DFT results

We ran r²SCAN+D3(BJ) on In₂Mg₅Sr(0 1 0) surface (space group Immm, orthorhombic) (13.0 Å thick layer) and found that its electronic DOS in a window of about ±0.2 eV centered on the Fermi energy is 0.456 states/eV per atom.
We ran DFT-HSE06 on V2RhGa (space group I4/mmm) and found that its electronic DOS in a window of about ±0.2 eV centered on the Fermi energy is 0.336 states/eV per atom.
We ran vdW-DF-cx on InPdSr(0 0 1) surface (space group Pnma, orthorhombic) (4.2 Å thick layer) (remark: doubtful) and found that its electronic DOS in a window of about ±0.2 eV centered on the Fermi energy is 0.667 states/eV per atom.
We ran DFT-HSE06 on AlAu₄(1 0 1) surface (space group I4/m, tetragonal) (11.6 Å thick layer) and found that its electronic DOS in a window of about ±0.2 eV centered on the Fermi energy is 0.253 states/eV per atom.
We ran DFT-r2SCAN on a slab model of the (100) surface of Zn₂AgPt₂ (~7 Å thick, indexed on the ordered crystal's axes) and found that its electronic DOS in a window of about ±0.2 eV centered on the Fermi energy is 0.276 states/eV per atom.
We ran DFT (LDA) on Lu₂MgGe₂(1 0 0) surface (space group P4/mbm, tetragonal) (14.1 Å thick layer) and found that its electronic DOS in a window of about ±0.2 eV centered on the Fermi energy is 0.381 states/eV per atom.
When the (10-11) surface of Rh2Pd3 (space group R-3m) (9.4 Å film) is calculated with DFT-HSE06, the electronic DOS in a window of about ±0.2 eV centered on the Fermi energy is 0.909 states/eV per atom.
When a slab model of the (100) surface of ZrMn₂Ge₂ (approximately 8 Å thick, indexed in the ordered unit cell, with Fe on the outermost Mn sites) is calculated with DFT-PBEsol, the electronic DOS in a window of about ±0.2 eV centered on the Fermi energy is 0.774 states/eV per atom, the DOS spin polarization near E_F is -14.95 % and the maximum local spin moment is 2.035 Bohr magnetons.
We ran DFT-r2SCAN on TaFeB (space group P-62m) and found that its electronic DOS in a window of about ±0.2 eV centered on the Fermi energy is 0.602 states/eV per atom.
We ran r²SCAN+D3(BJ) on the (110) surface of Hf4CuZn3 (space group P4/mmm) (6.8 Å film) (remark: doubtful) and found that its electronic DOS in a window of about ±0.2 eV centered on the Fermi energy is 0.928 states/eV per atom.
We ran r²SCAN+rVV10 on Pd₃Ca₂(1 1 0) surface (space group Cmce, orthorhombic) (9.4 Å thick layer) and found that its electronic DOS in a window of about ±0.2 eV centered on the Fermi energy is 0.401 states/eV per atom.
When Cu₂USi₂(1 0 0) surface (space group I4/mmm, tetragonal) (5.8 Å thick layer) is calculated with DFT-PBEsol, the electronic DOS in a window of about ±0.2 eV centered on the Fermi energy is 1.574 states/eV per atom and the DOS spin polarization near E_F is 61.06 %.
When La₄SrSe₅(1 1 0) surface (space group I4/mmm, tetragonal) (6.0 Å thick layer) is calculated with HSEsol, the electronic DOS in a window of about ±0.2 eV centered on the Fermi energy is 0.373 states/eV per atom.
When RuRe₃(1 0 0) surface (space group Imm2, orthorhombic) (6.8 Å thick layer) is calculated with DFT-r2SCAN, the electronic DOS in a window of about ±0.2 eV centered on the Fermi energy is 0.627 states/eV per atom.
We ran HISS on Co (cobalt) (space group P6/mmm, hexagonal) (remark: doubtful: the cells may be in different spin or electronic states, so their differences needn't come from the stated change) and found that its electronic DOS in a window of about ±0.2 eV centered on the Fermi energy is 0.431 states/eV per atom, its DOS spin polarization near E_F is -55.28 % and its maximum local spin moment is 2.094 Bohr magnetons. As measured, Co (P63/mmc) has an ordered moment of 1.72 μB (for Co, 0 K, neutron diffraction).
When AlCoIr₂ (space group P3m1, trigonal) is calculated with DFT-r2SCAN, the electronic DOS in a window of about ±0.2 eV centered on the Fermi energy is 0.621 states/eV per atom, the average electron speed at the Fermi level is 3.903 10⁵ m/s, the DOS spin polarization near E_F is -13.07 % and the maximum local spin moment is 1.889 Bohr magnetons.